DFT results

Compound, Case, Functional, Remark, Result
GaAs(110) clean surface, "reaction AsH3(g) → AsH2* + H* (dissociative adsorption; AsH2 goes to the Ga atom and H to the As atom) at two top atoms that surface each other across a trough (bare Ga and bare As), 1.35 nm² slab cell", RPBE//r2SCAN+rVV10, r2SCAN+rVV10 missed its lab check on barriers, E_a from the adsorbed state 0.47 eV; TS energy vs. separated reactants 0.44 eV; barrier for the reverse reaction 0.27 eV
otherwise clean Si(001)-(2×1) surface, "reaction GeH2* → GeH* + H* (decomposition of an adsorbed fragment; the group's H moves to a surface Si atom that is two bonds from its site) bridging the two atoms of one dimer (Si and Si), 2.36 nm² slab cell", rev-vdW-DF2//r2SCAN+rVV10, r2SCAN+rVV10 missed its lab check on barriers; the path was followed in a higher electronic state, "forward reaction barrier, E_a,fwd 0.69 eV; barrier for the reverse reaction 1.02 eV"
otherwise hydrogen-covered silicon (001)-(2×1) surface, "reaction Si3H8(g) → SiH(SiH3)2* + H* (dissociative adsorption) at the two atoms of one dimer (bare Ge and bare Ge), 2.36 nm² slab cell", RPBE//r2SCAN+rVV10, r2SCAN+rVV10 missed its lab check on barriers, E_a from the adsorbed state 0.48 eV; TS energy vs. separated reactants 0.65 eV; barrier for the reverse reaction 1.63 eV; effective energy barrier (largest climb from any state to any later state on the path) 0.65 eV
α-cristobalite SiO2(101) with 4.9 single silanols per nm², "reaction O-HfBr3* + NH3 → O-HfBr2(NH2)* + HBr (co-reactant's ligand exchange; following O-H* + HfBr4 → O-HfBr3* + HBr; the grafted Hf is bonded to one O and one OH of the surface), 1.63 nm² cell", HSE06-D3(BJ)//r2SCAN+rVV10, r2SCAN+rVV10 missed its lab check on barriers, "E_a from the adsorbed state 1.90 eV; TS energy vs. separated reactants 0.69 eV; energy barrier of the reverse surface reaction, from adsorbed products 0.31 eV; ΔE‡_overall, largest rise from any state to a subsequent one, desorption step included 2.19 eV"
clean tungsten (110) surface, "reaction Mo(PhEt)2 → C16H19Mo* + H* (by C-H scission; Mo(PhEt)2 = bis(ethylbenzene)molybdenum) at a full inhibitor layer of 3-hexyne (bound by hexyne → C6H9* + ½ H2; 3.4 per nm²), less one molecule per cell,, lateral cell area: 1.48 nm²", rev-vdW-DF2//r2SCAN+rVV10, not checked against measurements, activation barrier relative to the adsorbed state 0.92 eV
H/Ge(100)-(2×1) with H-Ge-Ge-H dimers, "etch step (*Ge)2(*GeH)GeH + HCl(g) → (*Ge)2(*GeH)GeCl + H2(g) (HCl replacing H), periodic slab with a lateral area of 1.28 nm²", r2SCAN+rVV10, this method missed its lab check on barriers, "E_a (from the adsorbed state) 1.14 eV; E_TS (relative to separated reactants) 0.93 eV; backward activation energy E_a,b (adsorbed products as reference) 1.67 eV; ΔE_overall (maximum of later-state minus earlier-state energy, incl. desorption) 1.14 eV"
a-Al₂O₃ with an OH site density of 7.2 sites/nm², "reaction C4H12NSi* + H2 → C4H13NSi + H* at a full inhibitor layer of bis(dimethylamino)dimethylsilane (bound by SiMe2(NMe2)2 + H* → SiC4H12N* + C2H7N; 1.8 per nm²), lateral cell area: 1.11 nm²", HSE06-D3(BJ)//r2SCAN+rVV10, r2SCAN+rVV10 missed its lab check on layers' densities and losses; one patch of a glass that a learned potential made; the slab has a lower form, "activation barrier relative to the adsorbed state 2.52 eV; apparent activation energy relative to the separated reactants 2.42 eV; final-state energy with products adsorbed, relative to reactants at infinite separation 1.34 eV; net reaction energy with reactants and products at infinite separation 2.15 eV; ΔE_r for non-interacting reactants going to non-interacting products, with the surface annealed 1.98 eV; product desorption energy 0.81 eV"
amorphous InGaZnO₄ surface bearing 6.9 OH groups per nm², "reaction O-H* + O-AlMe2* → (O)2AlMe* + CH4 (later ligand exchange; following O-H* + AlMe3 → O-AlMe2* + CH4; the grafted Al is bonded to one O and one OH of the surface), 1.16 nm² slab cell", ωB97M-V//r2SCAN+rVV10, r2SCAN+rVV10 missed its lab check on barriers; one patch of a glass that a learned potential made, "forward reaction barrier, E_a,fwd 1.12 eV; energy barrier of the reverse surface reaction, from adsorbed products 1.74 eV"
"NH₂/NH-terminated a-Si₃N₄ (4.3 NH₂ nm⁻², 4.3 NH nm⁻²)", "etch step (*N)2SiF2 + H2O(g) → (*N)SiF2(OH) + *NH (H2O breaking the Si-N back bond; once the site has reacted with 1 HF), Si center, neighbors before reaction F (1.59 Å), F (1.61 Å), N (1.73 Å) and N (1.75 Å), scission of the 1.73 Å bond, 1.16 nm² cell", rev-vdW-DF2//r2SCAN+rVV10, "r2SCAN+rVV10 missed its lab check on barriers; its edge-sharing tetrahedra may be unusually reactive; one patch of a glass that a learned potential made; one site of one small amorphous model; the surface is metastable, as it has a lower form", E_a (from the adsorbed state) 1.55 eV; E_TS (relative to separated reactants) 1.13 eV; reverse activation barrier 0.41 eV
a-HfO₂ with an OH site density of 6.7 sites/nm², "reaction C3H7Cl2Si* + H2O → C3H8Cl2OSi + H* at a full inhibitor layer of trichloro(propyl)silane (bound by Si(nPr)Cl3 + H* → SiC3H7Cl2* + HCl; 2.5 per nm²), lateral cell area: 1.19 nm²", r2SCAN+rVV10, this method missed its lab check on layers' densities and losses; a higher saddle may lie on the way; a lower path may exist; one patch of a glass that a learned potential made; other bonds change too, activation barrier relative to the adsorbed state 1.63 eV; apparent activation energy relative to the separated reactants 0.80 eV
hydroxylated monoclinic ZrO₂ (-111) surface with a bridging OH density of 4.5 nm⁻², "reaction butanal → C4H7O* + H* (as an enolate), lateral cell area: 1.33 nm²", HSE06-D3(BJ)//r2SCAN+rVV10, r2SCAN+rVV10 missed its lab check on barriers; includes a rearrangement of the surface, activation barrier relative to the adsorbed state 0.52 eV
non-crystalline TiO₂, "reaction Ti-O + H2O → Ti-OH + H-O of one molecule with one Ti-O bond, single typical site: bond length 1.77 Å, Ti under attack with 6 O neighbors, departing O with 2 Ti neighbors and a bond angle of 155°", r2SCAN on r2SCAN+rVV10 geometries, "barely checked against measurements; a learned potential made the glass; other bonds change too; probably about 0.2 eV too low, to judge by coupled cluster on molecules; the search is unsure in glasses with a metal; includes the molecule's move from another atom, where it may react more easily; the attacked bond doesn't fully break", barrier height from the molecule's lowest-energy configuration adjacent to the bond 0.84 eV
hydroxylated β-Ga₂O₃(010) with 5.8 terminal and 5.8 bridging OH/nm², "reaction OH* + EtSH → SEt* + H2O (surface group's replacement), 1.37 nm² slab cell", rev-vdW-DF2//r2SCAN+rVV10, not checked against measurements, "E_a from the adsorbed state 0.36 eV; TS energy vs. separated reactants -0.33 eV; energy barrier of the reverse surface reaction, from adsorbed products 0.34 eV; ΔE‡_overall, largest rise from any state to a subsequent one, desorption step included 0.47 eV"
clean TiN(100) surface, "reaction Hf(NMe2)4 → C8H23HfN4* + H* (by C-H scission, on the surface's metal atoms; Hf(NMe2)4 = tetrakis(dimethylamido)hafnium) at a full inhibitor layer of 3-hexyne (bound by hexyne → C6H9* + ½ H2; 2.8 per nm²), lateral cell area: 1.78 nm²", r2SCAN+rVV10, "not checked against measurements; from a constrained structure, not a true saddle; its electronic state is in doubt", activation barrier relative to the adsorbed state 1.69 eV
a-Ta₂O₅ with an OH site density of 4.7 sites/nm², "reaction O-H* + Si(nPr)(OMe)3 → O-Si(nPr)(OMe)2* + MeOH (Si(nPr)(OMe)3 = trimethoxy(propyl)silane), lateral cell area: 1.27 nm²", rev-vdW-DF2//r2SCAN+rVV10, r2SCAN+rVV10 missed its lab check on barriers; one patch of a glass that a learned potential made; the saddle may be that of another motion; the slab has a lower form, activation barrier relative to the adsorbed state 0.99 eV; apparent activation energy relative to the separated reactants -0.34 eV
Au(111) with a terrace F coverage of 7.7 nm⁻², "etch step *AuF + *F → AuF2(g) (the Au is an adatom, and takes F from the terrace), lateral cell area of 1.16 nm²", RPBE//r2SCAN+rVV10, not checked against measurements; the initial surface has a lower form, ΔE‡ 0.02 eV
clean platinum (111) surface, "reaction HfCp2Me2 → Hf(C5H5)2Me* + Me* (HfCp2Me2 = bis(cyclopentadienyl)dimethylhafnium), lateral cell area: 1.07 nm²", optB88-vdW//r2SCAN+rVV10, "r2SCAN+rVV10 missed its lab check on barriers; a lower path may exist; a lower, reacted state exists; its electronic state is in doubt", activation barrier relative to the adsorbed state 0.32 eV
otherwise H-covered (11-20) surface of 4H-SiC, "reaction C2H2(g) → C2H2* (addition to dangling bonds; one C atom bonds to the bare site) at a bare Si atom, neighbouring C atom carrying H, lateral cell area 1.07 nm²", rev-vdW-DF2//r2SCAN+rVV10, r2SCAN+rVV10 missed its lab check on barriers; the saddle covers only part of the step; the saddle may be that of another motion, barrier height with respect to the start of the path 0.05 eV; TS energy vs. separated reactants -0.13 eV
clean ruthenium (0001) surface, "reaction CCTBA → Co2(CO)5(C6H10)* + CO* (CCTBA = dicobalt hexacarbonyl tert-butylacetylene), lateral cell area: 1.01 nm²", optB88-vdW//r2SCAN+rVV10, r2SCAN+rVV10 missed its lab check on barriers; a lower path may exist; the adsorbed molecule has a nearly broken bond, activation barrier relative to the adsorbed state 0.33 eV
hydroxylated hexagonal La₂O₃(0001) surface with 10.0 OH/nm², "reaction O-H* + AlMe2(OiPr) → O-AlMe(OiPr)* + CH4 (first ligand exchange), 1.20 nm² slab cell", ωB97M-V//r2SCAN+rVV10, r2SCAN+rVV10 missed its lab check on barriers; a higher saddle may lie on the way, "E_a from the adsorbed state 0.93 eV; TS energy vs. separated reactants -2.02 eV; energy barrier of the reverse surface reaction, from adsorbed products 1.82 eV"
borophosphosilicate glass (BPSG) with 3 B and 2 P atoms per 14 Si atoms (Si₂₈B₆P₄O₇₅ cell), "reaction B-O + H2 → B-H + H-O of one molecule with one B-O bond, at the bond with the lowest TS energy found", rev-vdW-DF2 on r2SCAN+rVV10 geometries, "barely checked against measurements; the glass is a bond-switching model; probably about 0.2 eV too low, to judge by coupled cluster on molecules; the attacked bond doesn't fully break", barrier height from the molecule's lowest-energy configuration adjacent to the bond 0.67 eV